Task: estimate the r²SCAN result for Ni₅Pd in P6̄2m.
Answer: elastic tensor component C13 123.4 GPa, elastic tensor component C33 334.4 GPa, elastic tensor component C44 51.14 GPa, maximum local spin moment 0.805 μB, Poisson's ratio from the Hill-averaged bulk and shear moduli 0.340 and vL (polycrystal) 5.536 km s⁻¹